Calculated properties

We ran r²SCAN on FeLi7N4 (P2_1/m, monoclinic) and found that its nearest-neighbour bond length d(Fe–N) is 1.77 Å and its nearest-neighbour bond length d(Li–N) is 2.00 Å.
We ran r²SCAN on MgMnPd2 (P4/mmm) and found that its nearest-neighbour bond length d(Mg–Pd) is 2.72 Å and its nearest-neighbour bond length d(Mn–Pd) is 2.72 Å.
When Cu3SrSi2 (C2/m, monoclinic) is calculated with r²SCAN, the nearest-neighbour bond length d(Cu–Si) is 2.34 Å and the nearest-neighbour bond length d(Sr–Si) is 3.19 Å.
We ran r²SCAN+rVV10 on Rb3BrCl6 (Pbam, orthorhombic) and found that its nearest-neighbour bond length d(Br–Cl) is 2.41 Å, its minimum Cl–Cl interatomic distance is 3.10 Å and its nearest-neighbour bond length d(Rb–Cl) is 3.30 Å.
When Ti3MoPt (Cmcm) is calculated with r²SCAN, the nearest-neighbour bond length d(Ti–Mo) is 2.68 Å and the nearest-neighbour bond length d(Ti–Pt) is 2.68 Å.
When In2CuRh (P4/mmm, tetragonal) is calculated with r²SCAN, the nearest-neighbour bond length d(Cu–In) is 2.78 Å and the nearest-neighbour bond length d(Rh–In) is 2.78 Å.
When CrInSe2 (R-3m, rhombohedral) is calculated with r²SCAN, the nearest-neighbour bond length d(Cr–Se) is 2.49 Å and the nearest-neighbour bond length d(In–Se) is 2.97 Å.
We ran r²SCAN on CuAsF6 (C2/m, monoclinic) and found that its nearest-neighbour bond length d(As–F) is 1.77 Å and its nearest-neighbour bond length d(Cu–F) is 2.13 Å.
We ran r²SCAN+U on Li2MnVP4O14 (P1, triclinic) and found that its nearest-neighbour bond length d(P–O) is 1.51 Å, its nearest-neighbour bond length d(Mn–O) is 1.90 Å, its nearest-neighbour bond length d(Li–O) is 1.95 Å and its nearest-neighbour bond length d(V–O) is 1.95 Å.
We ran r²SCAN on Mn3FeAs2 (Ibam) and found that its nearest-neighbour bond length d(Fe–As) is 2.53 Å and its nearest-neighbour bond length d(Mn–As) is 2.54 Å.
We ran r²SCAN+U on NiAg2O3 (P-3m1, trigonal) and found that its nearest-neighbour bond length d(Ni–O) is 2.05 Å and its nearest-neighbour bond length d(Ag–O) is 2.30 Å.
We ran r²SCAN on PaLiGeS4 (Imma, orthorhombic) and found that its nearest-neighbour bond length d(Li–S) is 2.55 Å, its nearest-neighbour bond length d(Pa–S) is 2.58 Å and its nearest-neighbour bond length d(Ge–S) is 2.69 Å.